YGa3Al2N6 (space group P3m1)
functional: PET-OMAD-S (machine-learned potential)
elastic constant C11: 284.3 GPa
elastic constant C12: 106.5 GPa
elastic constant C13: 89.88 GPa
elastic constant C33: 324.2 GPa
elastic constant C44: -71.52 GPa

rutile SnO2 (space group P42/mnm)
functional: HSEsol
calculated smallest direct gap: 2.690 eV
measured: band gap 3.6 eV (bulk)

HfTiMoS6, ultrathin sheet, on the lattice of HfSnMoS6
functional: r2SCAN
work function: 6.16 eV

As2SeTe2 (space group C2/m)
functional: PBE+D3(BJ)
shortest distance from Te to another atom: 2.654 Å